Task: estimate the DFT-r2SCAN result for Ru substituting for Sc at the coincidence interface of Al3Sc(111) with N-terminated WC-type TaN(0001) (1 solute per 0.87 nm², 1:4 surface unit cell match, twist angle 0°, TaN strain -1.6% and -1.6%) (remark: not checked against measurements; an idealized interface, with no sites tried inside the TaN).
Answer: solute segregation energy to the energetically preferred site from a substitutional site in bulk Al3Sc (negative if bound) -0.46 eV